crystal & theory & direction-averaged hole mass m$_h$ (harmonic mean) [m_0] \\
\hline
wurtzite copper(I) hydride & TPSS & 0.506 \\